Computed values

Within RPBE, the (100) surface plane of Ca3GaO (Pm-3m, #221) is found to have a RPBE molecular adsorption energy of N2 of -0.18 eV. The (010) surface of LaOsAl2 (Cmcm) was studied in RPBE, where its RPBE molecular adsorption energy of N2 equals -0.66 eV. Within RPBE, the (142) surface of Mn3Fe9Si4 (Amm2) is found to have a RPBE molecular adsorption energy of N2 of -0.45 eV. The (001) surface plane of CaGdTl2 (Amm2, #38) was studied in RPBE, where its RPBE molecular adsorption energy of N2 equals -1.73 eV. The (100) surface plane of CrNb2O3 (P4/mmm, #123) was studied in RPBE, where its RPBE molecular adsorption energy of N2 equals -0.81 eV. Within RPBE, the (112) surface plane of TaP (I4_1md, #109) is found to have a RPBE molecular adsorption energy of N2 of -0.82 eV. The (001) surface of Ho2Co2Al (Immm) was studied in RPBE, where its RPBE molecular adsorption energy of N2 equals -0.45 eV. Within RPBE, the (100) surface plane of Y2MgRh2 (P4/mbm, #127) is found to have a RPBE molecular adsorption energy of N2 of -0.37 eV.